According to r²SCAN, Pt2NiIrAl6 (space group P3m1) has a volume of 15.3 Å³/atom.